r2SCAN gives tetragonal Ba6MgIn in I4/mmm, No. 139 an electric field gradient V_zz at Mg of -0.65 ×10²¹ V/m², an electric field gradient asymmetry η at the magnesium nucleus of 0.00, an abs(C_Q) for Mg of 3.15 MHz, a highest nuclear quadrupole resonance frequency of magnesium of 0.944 MHz, an electric field gradient V_zz at In of -0.71 ×10²¹ V/m² and an electric field gradient asymmetry η at the indium nucleus of 0.00. r2SCAN predicts that Hf5Ir3 in P63/mcm has an electric field gradient V_zz at Ir of -4.76 ×10²¹ V/m², an electric field gradient asymmetry η at the iridium nucleus of 0.68, an abs(C_Q) for Ir of 93.9 MHz and a highest nuclear quadrupole resonance frequency of iridium of 50.4 MHz. r2SCAN gives tetragonal ordered CoGa0.75Al0.25 in P4/mmm, No. 123 a real part of the relative permittivity at 633 nm of 1.7. r2SCAN+rVV10 shifted to the HSE06 gap predicts that triclinic C30H24Cl6N4O8Zn2 in P-1, No. 2 has a lowest photon energy with direct absorption coefficient α_dir ≥ 10 μm⁻¹ of 3.04 eV. r2SCAN predicts that tetragonal SrPtAuGa2 in P4/nmm, No. 129 has an electric field gradient V_zz at Au of 11.2 ×10²¹ V/m², an electric field gradient asymmetry η at the gold nucleus of 0.00, an abs(C_Q) for Au of 149 MHz and a highest nuclear quadrupole resonance frequency of gold of 74.4 MHz. r2SCAN predicts that 193Ir Mössbauer spectroscopy of orthorhombic NiIr in Pnma, No. 62 has an iridium quadrupole splitting Δ of 0.44 mm/s, an electric field gradient V_zz at Ir of 2.69 ×10²¹ V/m² and an electric field gradient asymmetry η at the iridium nucleus of 0.61. HSE06+SOC gives tetragonal NiPd3S4 in P42/m, No. 84 an intrinsic electrical conductivity in the a direction divided by the relaxation time at 600 K of 0.00027 ×10¹⁸ per Ω m s, an intrinsic electrical conductivity in the a direction divided by the relaxation time at 900 K of 0.016 ×10¹⁸ per Ω m s, a σ_c/τ (undoped, 600 K) of 0.00012 ×10¹⁸ per Ω m s and a σ_c/τ (undoped, 900 K) of 0.0070 ×10¹⁸ per Ω m s. HSE06+SOC gives valence-band holes in cubic LaAu3Sc4O12 in Im-3, No. 204 a S (300 K, doping 1e+18 cm⁻³) of 755 μV K⁻¹, a S (300 K, doping 1e+19 cm⁻³) of 557 μV K⁻¹, a S (300 K, doping 1e+20 cm⁻³) of 358 μV K⁻¹ and a S (300 K, doping 1e+21 cm⁻³) of 159 μV K⁻¹. r2SCAN+SOC predicts that hexagonal Ta2Fe3Co in P63/mmc, No. 194 has an orbital contribution to the Ta magnetic moment with spins oriented along the c axis of 0.007 μ_B. HSE06+SOC gives electron carriers in tetragonal PtO in P42/mmc, No. 131 a maximum S²σ/τ at 300 K of 21 ×10¹⁰ W/(m K² s), a maximum S²σ/τ at 600 K of 57 ×10¹⁰ W/(m K² s) and a maximum S²σ/τ at 900 K of 93 ×10¹⁰ W/(m K² s). r2SCAN+SOC gives tetragonal Ni4RhPt5 in P4/mmm, No. 123 a magnetic anisotropy energy density of 3.28 MJ/m³, a magnetocrystalline anisotropy energy of 0.55 meV per magnetic atom, a μ₀H_K of 14 T, a magnetic hardness parameter κ of 3.52 and a theoretical maximum energy product of 66 kJ/m³. r2SCAN gives Co2Te2BrCl in Pmm2 a paramagnetic Curie temperature θ_p of 30 K.